- an O vacancy in amorphous In-Zn oxide (In:Zn = 5:1), 174-atom sample no. 2: HSE06 + transition-state theory with r2SCAN prefactors (remark: a learned potential made the glass; not checked against measurements) activation energy of the defect's diffusivity (charge +2, 100 to 400 °C) 0.91 eV, log10 of the diffusivity's Arrhenius prefactor in cm²/s (charge +2, 100 to 400 °C) -2.9
- zinc at the coincidence-lattice interface of copper (111) with the oxygen-terminated (0001) face of α-quartz SiO$_2$, area per solute 0.66 nm², supercell with 4:1 surface cells, rotation angle 0°, in-plane strains in SiO$_2$ of 2.8% and 2.8%: PBEsol (remark: not checked against measurements; an idealized interface, with no sites tried inside the SiO2) segregation energy from a substitutional site in bulk Cu (negative if bound) (most stable site) -0.21 eV
- pristine NiSi(010) in the Pnma setting with b as the smallest lattice parameter, C atom (in CH3Al; bonded to 3 H and Al) of reacted AlHMe2 (split into CH4Al (on Ni and Si) and CH3 (on Si)), adsorbate coverage of 0.89 per nm²: r2SCAN+rVV10 (remark: the thin slab distorts; the surface is metastable, as it has a lower form; other products may be lower) bond length C-H 1.09 Å, bond length C-Al 1.96 Å, height above the adsorbate-free surface's top heavy atom 3.4 Å
- α-cristobalite SiO2(101) with 4.9 single silanols per nm², C atom (in C2H5Al; bonded to 2 H and Al) of the adsorbed product of the step O-AlMe2* + H → O-AlMe(CH2)* + H2 (earlier: AlMe3 monomer binds at O-H and loses Me as CH4), coverage 0.61 per nm²: r2SCAN ΔSCF on r2SCAN+rVV10 geometries (remark: not checked against measurements; the product may have lower forms; less sure, as electrons probably drifted into a level that the hole pulls down; about the mean of a spin-split line) core-level C 1s binding-energy shift (relative to C bonded to 3 H and Al in gaseous AlMe3) 0.29 eV, final-state (screening) part of the C 1s shift (relative to C bonded to 3 H and Al in gaseous AlMe3) -0.70 eV
- bare Ru(0001), reaction Hf(NMe2)4 → C8H23HfN4* + H* (by C-H scission; Hf(NMe2)4 = tetrakis(dimethylamido)hafnium) at a full inhibitor layer of butanethiol (bound by BuSH → C4H9S* + ½ H2; 5.7 per nm²), less one molecule per cell,, 1.57 nm² cell: r2SCAN+rVV10 (remark: an unconfirmed saddle) reacting C-H distance at the transition state 2.02 Å, reacting H-Ru distance at the transition state 1.73 Å, reacting C-Ru distance at the transition state 3.58 Å
- Al(N(CH$_3$)$_2$)2Br* → Al(N(CH$_3$)$_2$)2* + Br* on the Al/Sc-terminated Al$_3$Sc(111) surface: optB88-vdW//rev-vdW-DF2 (remark: the same calculation in rev-vdW-DF2 missed its lab check) activation barrier from the adsorbed reactant 0.30 eV, energy of the transition state relative to the gas-phase reactant -1.95 eV
- gaseous AlMe2(NiPr2), name: (diisopropylamido)dimethylaluminium: ωB97X-D3(BJ) zero-point energy 7.305 eV
- ZrO$_2$:Ti (Pca2₁, Ti on 6.25% of cation sites), (111) film, -3% biaxial strain, Zr$_{30}$Ti$_2$O$_{64}$ SQS cell, homogeneous polarization switching via the tetragonal phase: LDA (remark: not checked against measurements) switching barrier 24.7 meV per formula unit, energy of the reversed state relative to the start, with the dopants left in place -3.1 meV per formula unit, spontaneous polarization (half the charge switched along c) 62.9 μC/cm²
- stack of MoS2, MoS2 and WS2 (bottom to top) in AbA BaB CbC stacking, stacking notation starts at the bottom, capitals mark anions, common in-plane lattice imposed on the layers: rev-vdW-DF2 (remark: not checked against measurements) lattice constant 3.166 Å, interlayer binding energy (per interface) 22.69 meV/Å², electrostatic potential step (vacuum above minus below) 98.1 mV, out-of-plane 2D polarization (positive upward) 0.869 pC/m
- amorphous InGaZnO$_4$ with a low mass density of 5.24 g cm⁻³, O atom (bonded to 1 In, 1 Ga and 1 Zn; 3.24 Å from the defect) at an O vacancy (charge 0; the missing O was bonded to 1 In, 1 Ga and 1 Zn; nearest metals Ga at 1.4 Å, Zn at 1.8 Å, In at 2.2 Å, Zn at 3.0 Å and In at 3.5 Å): HSE06 on r2SCAN geometries (remark: such values missed their lab check; a learned potential made the glass) quadrupole coupling C_Q of ¹⁷O 5.33 MHz
- gas-phase reaction B(NHMe)3 → BH(NHMe)2 + HN=CH2: r2SCAN-D4//PBE0-D3(BJ) (remark: not checked against measurements) activation enthalpy at 298 K (one step) 309.7 kJ/mol
- the reaction AlH(hfac)* → AlH* + hfac* on Rh(111), hfac: hexafluoroacetylacetonate: r2SCAN+rVV10//rev-vdW-DF2 (remark: the same calculation in rev-vdW-DF2 missed its lab check; only an estimate, as no saddle converged; the slab's lower magnetic state isn't used) activation barrier from the adsorbed reactant 1.85 eV
- single Au atom adsorbed on Au(100): transition-state theory on r2SCAN+rVV10 (remark: this method missed its lab check on barriers) rate per path of hopping in the easiest direction (25 °C) 2.0 s⁻¹, rate per path of hopping in the easiest direction (100 °C) 530 s⁻¹, rate per path of hopping in the easiest direction (250 °C) 310000 s⁻¹, rate per path of hopping in the easiest direction (400 °C) 1e+07 s⁻¹
- gas-phase ion-pair formation e⁻ + Hacac → CH3CCHC(O)CH3⁺ + OH⁻ + e⁻, parent molecule: acetylacetone (enol): r2SCAN-D4//ωB97X-D3(BJ) (remark: not checked against measurements) thermochemical threshold energy at 0 K 10.83 eV
- MoSi$_2$ (molybdenum disilicide) (I4/mmm), antimony-for-silicon substitution (Sb$_{Si}$): r2SCAN (remark: not checked against measurements) formation energy relative to that of Sb's most stable site (extreme Mo-rich limit, where a native defect costs no energy) 0.00 eV, formation energy relative to that of Sb's most stable site (extreme Si-rich limit, where a native defect costs no energy) 0.00 eV, formation energy relative to that of Sb's most stable site (chemical potentials midway between their two extremes) 0.00 eV
- MoO$_2$Cl(ads) on Mo$_5$Si$_3$(110) with Si termination: r2SCAN+rVV10//rev-vdW-DF2 (remark: the same calculation in rev-vdW-DF2 missed its lab check) adsorption energy (negative if bound) -4.36 eV, formation energy (against Mo(s), HCl(g), H2O(g) and H2(g)) -2.42 eV
- gaseous PCl2(NEtMe), name: dichloro(ethylmethylamino)phosphine: ωB97M-V//ωB97X-D3(BJ) N 2p share of the orbital emptied by vertical ionization 63 %, Cl 3p share of the orbital emptied by vertical ionization 13 %, H 1s share of the orbital emptied by vertical ionization 11 %, C 2p share of the orbital emptied by vertical ionization 9 %, root-mean-square radius of the orbital emptied by vertical ionization 1.8 Å
- F-43m InAs with [Ga_In] = 1.1×10²¹ cm⁻³ (6.25% of In sites), ordered neutral dopants, r2SCAN+rVV10 lattice parameters of the pristine host, spin-orbit coupling neglected: TASK on r2SCAN geometries (remark: the same calculation in HSE06 missed its lab check) theoretical change in the band gap on doping (between the host-like band edges) -0.054 eV
- Zr3Si (P42/n): r2SCAN+rVV10//rev-vdW-DF2 harmonic enthalpy of formation at 298 K -0.619 eV/atom
- pristine (101) facet of anatase TiO$_2$, surface Ti atom (bonded to 5 O, and to Cl of the adsorbate; 0.7 Å below the adsorbate-free surface's top heavy atom; one of 3 alike) beside the adsorbed product of the step HfCl4 → HfCl3* + Cl*, adsorbate coverage of 0.86 per nm²: HSE06 ΔSCF on r2SCAN+rVV10 geometries (remark: its lab check passed, but had no case like this; its calibration, in a metal, may not carry over; the product may have lower forms; less sure, as electrons probably drifted into a level that the hole pulls down; less sure for a transition metal in a compound) core-level Ti 2p3/2 binding energy (from the vacuum level of the adsorbate-free surface, calibrated to one measured line) 463.72 eV
- lone Ta atom on a substrate-free h-BN monolayer with a four-atom hole left by taking out one B and its three nearest neighbours: rev-vdW-DF2 on r2SCAN+rVV10 geometries (remark: the same calculation in r2SCAN+rVV10 missed its lab check) binding energy (at its deepest site, against the free atom, positive if bound) 4.10 eV, energy relative to the free atom (at the transition state for passing through) -4.08 eV, energy relative to an adatom on the pristine sheet (at its deepest site) -3.44 eV, energy relative to an adatom on the pristine sheet (at the transition state for passing through) -3.42 eV
- dissociative electron ionisation of an isolated OsOCl$_3$ molecule into OsCl$_3$⁺, atomic oxygen and 2 outgoing electrons: CCSD(T)//ωB97X-D3(BJ) (remark: not checked against measurements; some of this molecule's thresholds have a large triples correction) thermochemical threshold energy at 0 K 13.97 eV
- SiI(CH$_3$)$_2$/Mo(110): rev-vdW-DF2 (remark: this method missed its lab check; some starts fell apart, so it may be short-lived) formation energy (against CH4(g), SiH4(g), HI(g) and H2(g)) -0.44 eV
- one Xe atom on freestanding N-doped porous graphene (one C₆ ring removed, N substituting for the 6 rim atoms): r2SCAN+rVV10 zero-point correction to the energy relative to the free gas (at the transition state for passing through) 0.017 eV